crystal  space group  case  functional  remark  result
gas-phase reaction Rh(EtCp)(chd) → Rh(cyclo[CH2CHCHCHCHCH]) + cyclo[C(CH2CH3)CHCH2CHCH]  -  chd: 1,3-cyclohexadiene  optB88-vdW//PBE0-D3(BJ)  the same calculation in ωB97M-V missed its lab check on main-group barriers; the saddle lies below the separated products; a bond opens before this saddle, over an unknown barrier  activation enthalpy at 298 K (one step) 236.3 kJ/mol
wurtzite GaN with Sc on 29.2% of the cation sites  -  stress-free, one quasi-random Ga34Sc14N48 cell  HSE06 hybrid DFT  not checked against measurements  electromechanical coupling kt² 7.4 %
Si–O bond scission in aqueous SiF₃-OSiH₃, a molecular model of SiO₂, by H2O with the aid of H₂SO₄  -  with 3 extra water molecules treated explicitly, 1 mol L⁻¹ preassembled etchant, via an associative pathway  ωB97M-V/SMD//B3LYP-D4  this method missed its lab check  Gibbs energy of the product complex relative to the separated reactants (25 °C) 38.1 kJ/mol
the reaction Al(CH3CH(CH2)CH3)(CH2CHCH2)* → Al(CH2CHCH2)* + CH3CH(CH2)CH3* on Al/Rh-terminated RhAl(110)  -  -  r²SCAN+rVV10//rev-vdW-DF2  this method puts whole depositions too far uphill  reaction energy (each species adsorbed separately) 0.46 eV
monoclinic P21/c ZrO₂ with 9.38% cation-site Cd doping and 4.69% of O sites vacant for charge compensation  -  cell and ions relaxed to zero stress, single Zr₂₉Cd₃O₆₁ SQS cell  HSE06 hybrid DFT  not checked against measurements  theoretical band gap (counting any defect levels) 4.69 eV
gaseous MnO2F⁻  -  quartet, anion of: fluorodioxomanganese  PBE0-D3(BJ)//ωB97X-D3(BJ)  a ground state's spin is unsure  electronic energy of the doublet relative to the quartet 0.44 eV
isolated Ga⁰–Ru⁰ atom pair  -  lowest-energy electronic solution found  scalar-relativistic r²SCAN  -  highest occupied orbital energy (1.3 Å apart) -4.02 eV; highest occupied orbital energy (1.4 Å apart) -3.56 eV; highest occupied orbital energy (1.5 Å apart) -3.82 eV; highest occupied orbital energy (1.6 Å apart) -4.02 eV; highest occupied orbital energy (1.8 Å apart) -3.90 eV; highest occupied orbital energy (2 Å apart) -3.87 eV
a shorted capacitor of polar (Pca21) Hf0.5Zr0.5O2 (001) between VO2-ended SrVO3(001) electrodes  -  8 cation planes thick, ordered alloy, cubic perovskite SrVO3 strained to fit the film, abrupt single-domain model, polarization counted from cubic fluorite  PBEsol on r²SCAN+rVV10 geometries  not checked against measurements; the electrode is strained by up to 6.8%; an electrode reconstructed; sensitive to spin  out-of-plane electric field in the film (negative if it opposes the polarization) 0.4 MV/cm
monoclinic P21/c Hf₀.₅Zr₀.₅O₂ with 9.38% cation-site Zn doping and 4.69% of O sites vacant for charge compensation  -  cell and ions relaxed to zero stress, single Zr₁₅Hf₁₄Zn₃O₆₁ SQS cell  r²SCAN+rVV10  not checked against measurements  mean optical permittivity 4.60
hydroxylated monoclinic ZrO2(-111), with 4.5 bridging OH per nm²  -  MoCl5 adsorbed on a full inhibitor layer of butylphosphonic acid (bound by BuPO3H2 + OH* → PC4H10O3* + H2O; 4.5 per nm²), less one molecule per cell,, 1.33 nm² cell  optB88-vdW//r²SCAN+rVV10  not checked against measurements; the reference layer relaxed to a lower form  molecular adsorption energy (negative if bound) -0.91 eV
otherwise uncovered (101̄0) surface of GaN  -  reaction H2(g) + CH3* → H* + CH4(g) (exchange with a surface group; the molecule's H atom bonds to the surface group's C atom, and the rest of the molecule stays on the surface) at a surface Ga atom, N-H at a neighbouring site, 1.32 nm² periodic surface cell  transition-state theory on RPBE//r²SCAN+rVV10  not checked against measurements  log10 of the rate of crossing the barrier in s⁻¹ (from the gas at 1 Torr, per free site, 700 °C) -3.6; log10 of the rate of crossing the barrier in s⁻¹ (from the gas at 1 Torr, per free site, 900 °C) -2.4; log10 of the rate of crossing the barrier in s⁻¹ (from the gas at 1 Torr, per free site, 1100 °C) -1.6
the aqueous cleavage of the Si-N bond of Si(NH2)-NH at a corner of the cage Si4(NH)6, whose other corners bear H (a cluster model of silicon nitride) by water (helped by H3PO4)  -  3 further explicit waters, etchant at 1 mol/L, associative path  r²SCAN-D4/SMD//B3LYP-D4  this method missed its lab check; ωB97M-V's Si-N barriers are far below those from measured etch rates  Gibbs energy barrier at 25 °C (largest rise from the reactants or any minimum reached first) 16.0 kJ/mol; log10 of the Eyring rate per bond in s⁻¹ (25 °C, 1 mol/L of etchant) 10.0
isolated Be⁰–Zr⁰ atom pair  -  lowest electronic state found, unrestricted calculation  scalar-relativistic r²SCAN  spin-contaminated, so the true ground state's may differ  net number of unpaired spins (0.2 Å apart) 0.00; net number of unpaired spins (1.8 Å apart) 4; net number of unpaired spins (2 Å apart) 4; net number of unpaired spins (2.2 Å apart) 4
atomic Al adsorbed on Al-terminated θ-CuAl2(001) precovered with 2.7 dmap per nm²  -  1.83 nm² cell, dmap: 1-dimethylamino-2-propoxide  rev-vdW-DF2  the surface itself rearranges; the search may have missed a lower arrangement of the layer  shortest bond from adsorbate Al to surface Al 2.51 Å; shortest bond from adsorbate Al to surface Cu 2.81 Å
the gas-phase dissociative ionization e⁻ + SiCl3(NH3) → SiCl3⁺ + NH3 + 2 e⁻  -  -  B2GP-PLYP-D3(BJ)//ωB97X-D3(BJ)  not checked against measurements  thermochemical threshold energy at 0 K 8.12 eV
AlHBr₂* → AlHBr* + Br* on the Al-terminated Al₃Ti(110) surface  -  -  rev-vdW-DF2  this method puts whole depositions too far uphill  reaction energy (each species adsorbed separately) 0.29 eV
CoCp(CO)2 adsorbed on fluorinated monoclinic HfO2(001), with 7.6 bridging F per nm²  -  molecular adsorbate, areal density 0.95 nm⁻²  r²SCAN+rVV10  one of several forms of this termination; the surface is metastable, as it has a lower form  shortest bond from adsorbate O to surface Hf 2.45 Å; largest change in Co-C bond length on adsorption -0.043 Å; largest change in C-C bond length on adsorption -0.032 Å; largest change in C-O bond length on adsorption 0.011 Å
bare TiN(100)  -  reaction [C4H9S]* + MoOF4 → F* + [C4H9S]MoOF3* at a full inhibitor layer of butanethiol (bound by BuSH → C4H9S* + ½ H2; 5.6 per nm²), 1.78 nm² cell  r²SCAN+rVV10  not checked against measurements; from a constrained structure, not a true saddle; the reference layer relaxed to a lower form; the top may be a constrained point on the way into the layer  transition-state energy (relative to the separated reactants) 0.47 eV
amorphous indium gallium zinc oxide with an atomic ratio of In:Ga:Zn = 2:3:1  -  O atom (bonded to 2 In, 1 Ga and 1 Zn; 3.17 Å from the defect) at interstitial H (charge +1; as a hydroxyl; nearest metals Ga at 2.6 Å, Zn at 2.6 Å, Ga at 2.6 Å, Ga at 2.9 Å and Ga at 3.3 Å)  LAK on r²SCAN geometries  such values missed their lab check; a learned potential made the glass  quadrupole coupling C_Q of ¹⁷O -2.86 MHz
fourth transition state in the aqueous cleavage of the Si-O bond of SiF3-OSi(OH)2F (a cluster model of SiO2) by acid hydrolysis with H3O⁺  -  3 further explicit waters, etchant at 1 mol/L, associative path; at this point: Si-O breaks  B3LYP-D4/C-PCM  -  Si-O distance (bond to the leaving group) 2.423 Å; magnitude of the imaginary frequency 35 cm-1
disordered RuO2 layer on Ru(0001), with 3.8 OH per nm² (a model of ruthenium's native oxide) versus amorphous HfO2 with 6.7 OH per nm²  -  initial uptake of tetrakis(dimethylamido)hafnium after the inhibitor (dimethylamino)trimethylsilane (100 Pa; a layer with a one-molecule gap in each cell wherever it stays), p_precursor = 10 Pa  transition-state theory on r²SCAN+rVV10 (no better than guessing on published processes)  this method missed its lab check on sticking probabilities; first steps on ideal surfaces, not a film's selectivity; one patch of a glass that a learned potential made; this approach missed its lab check on selectivity; uptake on HfO2 is rough; uptake on oxidised Ru is rough  log10 of the uptake rate on oxidised Ru over that on HfO2 (150 °C) -5.4; log10 of the uptake rate on oxidised Ru over that on HfO2 (250 °C) -5.7
MgO  Fm-3m  C on O's site, charge -2, no free-carrier scattering, 1e20 defects/cm³  r²SCAN + T-matrix and Boltzmann transport  this method missed its lab check on dopants that give free carriers; the defect's scattering is probably a little low  mean phonon-defect scattering rate from the force-constant change alone (2 THz) 0.091 ns⁻¹; mean phonon-defect scattering rate from the force-constant change alone (3 THz) 0.56 ns⁻¹; mean phonon-defect scattering rate from the force-constant change alone (4 THz) 3.0 ns⁻¹; mean phonon-defect scattering rate from the force-constant change alone (6 THz) 48 ns⁻¹; mean phonon-defect scattering rate from the force-constant change alone (8 THz) 160 ns⁻¹; mean phonon-defect scattering rate from the force-constant change alone (12 THz) 160 ns⁻¹
the reaction CH3NH2* → CH3* + NH2* on Si-terminated NiSi2(111)  -  -  RPBE//rev-vdW-DF2  -  activation barrier from the adsorbed reactant 1.83 eV; energy of the transition state relative to the gas-phase reactant 1.34 eV
gas-phase dissociative electron attachment e⁻ + GeMe3(iPr) → GeMe2(iPr)⁻ + CH3  -  -  ωB97M-V//ωB97X-D3(BJ)  not checked against measurements  thermochemical threshold energy at 0 K 2.12 eV